Calculated properties

With r2SCAN, we obtain for vaterite-type DyBO3 [C2/c, monoclinic] (temperature: 300) a κL along c at 300 K (r2SCAN-BTE) of 7.22 W m-1 K-1.
Calculations on orthorhombic CsZnP [Cmcm, orthorhombic] with HSE06 yield an atomic volume of 45 Å3/atom.
Calculations on tetragonal Ag2Au3 [P4/m, tetragonal] with r2SCAN yield a net magnetization of 0.0 Bohr magnetons per atom.
With r2SCAN, we obtain for an elpasolite Cs2KFeF6(100) slab a surface formation energy of 0.4 J m⁻².
With r2SCAN, we obtain for hexagonal Ba2C12HF [P-6m2, hexagonal] (spin-orbit: if heavy) a phonon-limited electrical resistivity at 300 K in the lowest-resistivity direction of 6.68 micro-ohm cm, a resistivity anisotropy ρ_max/ρ_min of 120.25, a Ziman resistivity ρe-ph at T = 77 K (r²SCAN plus SOC correction, if any) of 1.50 micro-ohm cm, a temperature coefficient of the phonon-limited resistivity at 300 K (r2SCAN, with any spin-orbit correction) of 0.560 % per K, an electron transport relaxation time τtr at 300 K (Drude model, r2SCAN, incl. any SOC correction) of 25.5 fs and a r2SCAN plasma energy including any spin-orbit correction of 4.38 eV.
With Boltzmann equation in r²SCAN+rVV10, we obtain for ScSiTe3 [R-3] (temperature: 300) (remark: relaxed again to a c axis 8% shorter than its try's) a r2SCAN BTE lattice thermal conductivity at 300 K, averaged over x, y and z of 4.71 W m-1 K-1, a minimum over directions of the lattice thermal conductivity κl at 300 K from r2SCAN Boltzmann transport of 1.13 W m-1 K-1, a r2SCAN Boltzmann-transport lattice thermal conductivity anisotropy (highest/lowest direction) at 300 K of 5.76, a mean phonon Γ/ω at 300 K (r2SCAN BTE) of 1.05 % and a fractional contribution of intermode tunnelling to κph at T = 300 K from the phonon Boltzmann equation in r2SCAN of 1.68 %.
With r²SCAN+rVV10, we obtain for Sc2SnSe4 [Cmcm] an atomic volume of 24 Å3/atom.
With perturbation theory (r²SCAN), we obtain for TlSe-type TlInSe2 (temperature: 600, bands: hse06, carriers: electrons, doping: 19) an electronic contribution to the dielectric constant as entered in AMSET of 8.4.
Calculations on monoclinic Cu2ZnSiTeSe3 [Cm, monoclinic] with HSE06 yield a calculated energy gap of 1.3 eV.
Calculations on rhombohedral AgHg3Ti3NbO12 [R3, rhombohedral] with r²SCANh yield an E_f of -2.1 eV/atom.
Calculations on Cd4SeS3 [P-4m2] with r²SCAN+rVV10 yield an E_f of -0.8 eV/atom.
Calculations on monoclinic AgAuSb2Te4 [C2/c, monoclinic] with r2SCAN yield a mass density of 6.93 g cm⁻³, a signed distance to the hull of all other phases (positive above) of 12 meV atom⁻¹ and a cohesive energy of 2.67 eV/atom.
With r²SCAN+rVV10, we obtain for orthorhombic CaSnN2 [Pca21, orthorhombic] a net magnetization of 0.0 Bohr magnetons per atom.
With Meep, on r²SCAN with the gap of HSE06, we obtain for orthorhombic Pd8O4BrCl7 [Pmm2, orthorhombic] an extinction ratio of the wire-grid polariser at a wavelength of 193 nm of 60.2 dB and a wire-grid polarizer transmittance at 193 nm of 28 %.
Calculations on monoclinic Lu2Cu4O5 [P21/m, monoclinic] with r²SCAN with independent particles and HSE06's gap yield an IPA optical dielectric constant of 4.94, a maximum theoretical power conversion efficiency (PCE) of a solar absorber layer 500 nm thick of 9.5 % and a linear absorption coefficient at a wavelength of 589 nm of 0.15 per μm.
Calculations on orthorhombic AgMg2InS4 [Cmmm, orthorhombic] with r²SCAN+rVV10 yield a mass density of 4.44 g cm⁻³, a signed distance to the hull of all other phases (positive above) of 28 meV atom⁻¹ and a cohesive energy of 3.82 eV/atom.
With r²SCAN+rVV10, we obtain for monoclinic DySi3O [P21/m, monoclinic] a B0 of 79 GPa.
Calculations on 4H-Ge [P63/mmc] with HSE06 yield a calculated minimum direct energy gap of 0.55 eV and a calculated band gap with SOC of 0.45 eV.
Calculations on orthorhombic Ca5Sm2Rh [Cmcm, orthorhombic] with PBEsol yield an atomic volume of 36 Å3/atom.
With r²SCAN+U with the gap of G0W0@r²SCAN, with independent particles, we obtain for tetragonal CoVO4 [I41md, tetragonal] (gap: G0W0, wavelength: 365, period: 100, width: 30, height: 150) a n_film(365 nm) of 2.58 and an extinction coefficient κ of the film at a wavelength of 365 nm of 1.52.
Calculations on rhombohedral GaSiAsSe [R3m, rhombohedral] with HSE06 yield a calculated minimum direct energy gap of 2.09 eV.
Calculations on tetragonal LaMg2TaN4 [I-42m, tetragonal] with r2SCAN yield an E_f of -1.3 eV/atom.
Calculations on rhombohedral RaBa3Ce4As8 [R-3m, rhombohedral] with r²SCAN+rVV10 yield a mass density of 6.01 g cm⁻³ and a cohesive energy of 4.59 eV/atom.
Calculations on the (140) surface of TlGeTe2 [P21/c] with r²SCAN+rVV10 (remark: perhaps lowered by a distortion) yield a surface formation energy of 0.3 J m⁻².
Calculations on a tetragonal Li2NiSi(001) slab [P42/mmc, tetragonal] (no spin) with r2SCAN yield a surface formation energy of 1.0 J m⁻².
With phonons alone in PBEsol, with the spins held in order, at 300 K, we obtain for cubic Fe3Pd [Fm-3m, cubic] a mean free path of conduction electrons at 300 K limited by lattice vibrations alone of 48.1 nm and a resistivity due to electron-phonon scattering at 300 K of 4.18 micro-ohm cm.
With strained cells' stresses (r²SCAN+rVV10), we obtain for TlScSe2 [R-3m] (temperature: 300, bands: hse06, carriers: electrons, doping: 19) an input longitudinal modulus for the AMSET calculation of 91 GPa.
Calculations on the (01-1) surface of Fe3CoSi4 [P1] with r2SCAN yield a surface formation energy of 2.1 J m⁻².
Calculations on a cubic TaFeAs(110) slab [F-43m, cubic] (no spin) with r2SCAN yield a surface formation energy of 2.4 J m⁻².
With HSE06, we obtain for tetragonal Hg2CdZnS4 [I-42m, tetragonal] a calculated minimum direct energy gap of 1.40 eV.
With HSE06, we obtain for orthorhombic CuSi2O5 [Pnma, orthorhombic] (remark: the magnetic order is undecided) a net magnetization of 0.1 Bohr magnetons per atom.
Calculations on tetragonal Pb4MgSe5 [I4, tetragonal] with HSE06 yield a calculated minimum direct energy gap of 1.45 eV.